Calculated properties

β-Si$_{3}$N$_{4}$, aluminum–vacancy defect pair (Al$_\text{Si}$–V$_\text{N}$), on the N site with 3 Si neighbours at a mean 1.73 Å, net spin 0 μB at charge 0 and 1 μB at charge -1 by DD-r2SCAN (remark: such values missed their lab check) → emission width at 0 K (electron capture at charge 0) 0.58 eV, emission width at 0 K (hole capture at charge -1) 0.56 eV
hafnium on the silicon site near the interface of o-Hf$_{0.5}$Zr$_{0.5}$O$_{2}$(100) on a-SiO$_{2}$, 2.1 Å into the amorphous SiO2 from interface 2, at a site bonded to 4 O by HSE06 (remark: one site in one model; a metastable level; includes a wider rearrangement of the stack; involves a charge at which the stack's own anions bond to each other; not converged with the cell's size; its depth differs with its charge; this method missed its lab check; includes rebonding) → vertical level above valence band of orthorhombic Hf0.5Zr0.5O2 (charge +4 to +3) 4.88 eV, relaxation energy after the vertical transition (charge +4 to +3) 3.21 eV, mass-weighted displacement ΔQ between the charge states (+4/+3) 14.3 amu^½ Å
bare Ti(0001), ordered monolayer of the carboxylic acid C7H6O2 (R-COOH → RCOO* + ½ H2, R = phenyl), 4.49 molecules per nm², 2 per cell by rev-vdW-DF2 (remark: not checked against measurements; r2SCAN+rVV10's magnetism here may be an artefact) → work function of the uncoated surface 4.60 eV
Ag (Fm$\bar{3}$m, cubic), substitutional As solute on the Ag site at a coherent (111) twin boundary, relative to its site in the bulk by r2SCAN (VASP) (remark: not checked against measurements) → site energy (0.0 Å from the fault's middle, in hexagonal stacking) -0.023 eV, site energy (2.4 Å from the fault's middle, in cubic stacking) -0.014 eV, site energy (4.8 Å from the fault's middle, in cubic stacking) -0.001 eV
O dangling bond (backed by one Si) with added F near the interface of SiO2 on Si(001) (model 3), 5.4 Å into the amorphous SiO2 from interface 1 by HSE06 (remark: one site in one model; one charge is only metastable; a lower structure may be missing; the passivant doesn't stay bonded at the defect; the defect moves or rebonds away from this site; this method missed its lab check) → transition level above valence band of Si (0/-1) -0.50 eV, transition level above valence band of Si (-1/-2) 1.46 eV
amorphous In-Ga-Zn oxide (In:Ga:Zn = 2:1:3), O atom (bonded to 3 In and 1 Zn at 2.17 to 2.27 Å), defect-free, quenched sample 4 by r2SCAN with semicore states (remark: such values missed their lab check; a learned potential made the glass) → quadrupole coupling C_Q of ¹⁷O -1.95 MHz
amorphous In-Ga oxide (In:Ga = 1:5), Ga atom (bonded to 4 O; 3.60 Å from the defect) at an O vacancy holding one H (charge -1; as H on metal; the missing O was bonded to 1 In and 2 Ga; nearest metals Ga at 1.8 Å, In at 2.1 Å, Ga at 2.1 Å, Ga at 3.4 Å and Ga at 3.6 Å) by r²SCAN (remark: not checked against measurements; a learned potential made the glass; metals trap two of the electrons, and in HSE06 such forms are almost never as stable as charge +1; without the cell's charged background, about 0.2 eV higher per unit of positive charge; with the core hole its sign may differ) → initial-state Ga 1s binding-energy shift (relative to its element's mean in the defect-free film) -0.27 eV, initial-state Ga 1s binding-energy shift (relative to the same atom without the defect) -0.05 eV
gas-phase SiH(OCH$_{3}$)$_{3}$···BH$_{3}$ adduct formed prior to ligand exchange to SiH$_{2}$(OCH$_{3}$)$_{2}$ and BH$_{2}$OCH$_{3}$, singlet by PW6B95-D3(BJ)//ωB97X-D3(BJ) (remark: not checked against measurements) → enthalpy at 298 K relative to the separated reactants -79.8 kJ/mol
gallium nitride GaN, tin–fluorine defect pair (Sn$_\text{Ga}$–F$_\text{i}$), charge +1, spin 1/2, about C1 symmetry, nucleus: F with 1 Ga at 1.90 Å, 1 N at 2.16 Å and 1 Sn at 2.23 Å, part of the defect, 2.16 Å from the atom with the most spin by r2SCAN on HSE06 geometries (remark: in a test radical the isotropic part was over 25% off the all-electron value) → isotropic ¹⁹F hyperfine coupling a 330 MHz, axial ¹⁹F hyperfine coupling b (A∥ = a + 2b) 121 MHz
Pt_Ti defect 0.2 Å beneath the Si/Ti-terminated (0001) surface of Ti$_{5}$Si$_{3}$ by BEEF-vdW on rescaled rev-vdW-DF2 geometries (remark: the same calculation in rev-vdW-DF2 missed its lab check on pure metals) → substitution energy (Pt taken from solid Pt, Ti returned to solid Ti) -0.94 eV, segregation energy (from the like site 5.1 Å deep, negative if this site is favored) -1.30 eV
zinc oxide ZnO (P6$_{3}$mc, hexagonal), Hg substituting for Zn at a mixed (a+c) threading dislocation, Burgers vector 1/3⟨11-23⟩, line along [0001], glide plane (1-100), lowest core structure found, one defect per 10.4 Å of line by dielectric-dependent r2SCAN hybrid on r2SCAN geometries (remark: the same calculation in r2SCAN missed its lab check in Si; may not be converged with the cell's size) → binding energy to the dislocation (positive if they attract, charge 0) 0.85 eV
Mo substituting for Cu at the Σ5 (210)[001] symmetric tilt grain boundary in fcc Cu, one Mo atom per 0.14 nm² of boundary, pulled along its normal at 0 K with the lateral lattice held, 30-site bicrystal 3.6 Å across at its narrowest with boundaries 12 Å apart by r²SCAN → mean lateral stress (at the highest normal stress, tension positive) 14.8 GPa, shear stress on the boundary plane (at the highest normal stress) 0.0 GPa
alpha-quartz SiO$_{2}$ (P3$_{2}$21, trigonal), germanium–potassium defect pair (Ge$_\text{Si}$–K$_\text{i}$), charge 0, spin 1/2, about C1 symmetry, nucleus: K with 8 O at 2.43 to 2.88 Å, part of the defect, 3.09 Å from the atom with the most spin by HSE06 (remark: this charge is never the stable one; the isotropic part lacks core polarization) → isotropic ³⁹K hyperfine coupling a 0.86 MHz, axial ³⁹K hyperfine coupling b (A∥ = a + 2b) 0.09 MHz
layered hexagonal GaN alloyed with Mg and W (12.5% and 4.17% of the cation sublattice, respectively), flat layers imposed, stress-free, one quasi-random Ga40Mg6W2N48 cell by GGA-PBEsol (remark: not checked against measurements) → energy relative to the wurtzite phase 314.8 meV per formula unit
antipolar orthorhombic (Pbca) ZrO2 with uncompensated vacancies on 1.56% of the O sites, clamped to the polar phase's (001) plane at -2% biaxial strain, in its own lowest orientation, Zr32O63 cell by LDA (remark: not checked against measurements) → shortest edge of the pseudocubic cell 4.916 Å, middle edge of the pseudocubic cell 5.108 Å, longest edge of the pseudocubic cell 5.213 Å
magnesium oxide MgO, titanium–vacancy defect pair (Ti$_\text{Mg}$–V$_\text{O}$), charge +1, spin 1/2, about C2v symmetry, nucleus: Ti with 5 O at 2.01 to 2.13 Å, part of the defect and with the most spin by PBEsol on HSE06 geometries (remark: not checked against measurements) → quadrupole coupling eQVzz/h of ⁴⁷Ti 16.9 MHz
strontium and tungsten co-doped tetragonal-phase Hf$_{0.5}$Zr$_{0.5}$O$_{2}$ (P42/nmc), at 3.12% and 3.12% of cation sites, respectively, stress-free, one quasi-random Hf15Zr15SrWO64 cell by LDA (remark: the same calculation in r2SCAN+rVV10 missed its lab check; linear only in small fields) → mean static permittivity (at fixed strain) 43.9, lowest principal static permittivity (at fixed strain) 21.9, middle principal static permittivity (at fixed strain) 49.8, highest principal static permittivity (at fixed strain) 59.9
free-standing fluorite (Fm-3m) CeO$_{2}$(111) slab with 5 cation layers, with 3 HF taken up on each face per 51 Å² cell by one-shot HSE06 on r2SCAN+rVV10 orbitals and geometries (remark: not checked against measurements; sensitive to the arrangement of H; the k-mesh can miss a band edge) → ionisation energy (mean of both faces) 8.50 eV
amorphous HfO$_{2}$ with a surface fluorine density of 6.7 nm⁻², surface F atom (bonded to Hf, and to Mo of the adsorbate; 2.0 Å below the adsorbate-free surface's top heavy atom) beside intact adsorbed MoO2Cl2, coverage 0.84 per nm² by HSE06 ΔSCF on r2SCAN+rVV10 geometries (remark: its lab check passed, but had no case like this; one small patch, and a learned potential made the glass; the surface is metastable, as it has a lower form; at best metastable, as a reacted form is lower) → core-level F 1s binding energy (from the vacuum level of the adsorbate-free surface, calibrated to one measured line) 691.16 eV
a-InZnO (In:Zn = 1:3), O atom (of a hydroxyl; neighbours Zn at 1.97 Å (which has 4 O), Zn at 2.07 Å (4 O), In at 2.27 Å (5 O); H at 0.969 Å; 0.97 Å from the defect) at interstitial H (charge +1; as a hydroxyl; nearest metals Zn at 2.4 Å, Zn at 2.5 Å, Zn at 2.7 Å, In at 2.8 Å and Zn at 3.0 Å) by r2SCAN with half a core hole (remark: such values missed their lab check; a learned potential made the glass) → shift of the onset of the O K-edge absorption (relative to the same atom without the defect) 2.39 eV, shift of the centroid of the O K-edge absorption (relative to the same atom without the defect) 1.56 eV
the reactant complex of the gas-phase abstraction Ir(acac)3 + OH → Ir(CH3C(O)CHC(CH2)O)(acac)2 + H2O, doublet; acac: acetylacetonate by r2SCAN-D4//ωB97X-D3(BJ) (remark: not checked against measurements) → enthalpy at 298 K relative to the separated reactants -56.7 kJ/mol
hydroxylated ($\bar{1}$11) face of monoclinic-phase ZrO$_{2}$ bearing 4.5 bridging OH groups per square nanometer, C atom (bonded to 2 O and C) of intact adsorbed EtCOOH, coverage 0.75 per nm² by r2SCAN ΔSCF on r2SCAN+rVV10 geometries (remark: not checked against measurements; at best metastable, as a reacted form is lower; a bond of the surface opens) → initial-state part of the C 1s shift (relative to C bonded to 2 O and C in gaseous EtCOOH) 0.31 eV
C (Fd$\bar{3}$m, cubic), substitutional cobalt impurity, charge -1, spin 1, about C3v symmetry, nucleus: C with 3 C at 1.51 to 1.52 Å and 1 Co at 1.76 Å, 1.76 Å from the atom with the most spin by HSE06 → principal ¹³C hyperfine value (smallest in size) -19.8 MHz, principal ¹³C hyperfine value (middle in size) -19.8 MHz, principal ¹³C hyperfine value (largest in size) -27.0 MHz, core-polarization part of the isotropic ¹³C hyperfine coupling 4.89 MHz
α-Al$_{2}$O$_{3}$ (R$\bar{3}$c, rhombohedral), zinc–hydrogen defect pair (Zn$_\text{Al}$–H$_\text{i}$), in its lowest form at each charge by r²SCAN (remark: the supercell may bias an open shell's anisotropy; not checked against measurements) → lowest principal value of the elastic dipole (positive if it expands the crystal) (charge +2, Fermi level at the valence band top) 10.9 eV, middle principal value of the elastic dipole (positive if it expands the crystal) (charge +2, Fermi level at the valence band top) 14.0 eV, highest principal value of the elastic dipole (positive if it expands the crystal) (charge +2, Fermi level at the valence band top) 24.8 eV